First-principles data

formula, space group, case, theory, result
graphite (C), P63/mmc, -1% biaxial strain in the (0001) plane, rev-vdW-DF2, lowest optical phonon frequency at Γ (imaginary shown as negative) 47.40 1/cm
C14 Laves phase TiFe2, P63/mmc, +2% biaxial strain in the (11-20) plane, MACE-MPA-0 (machine-learned potential), elastic strain energy 8.401 meV per atom; average in-plane stress (tensile positive) 5.167 GPa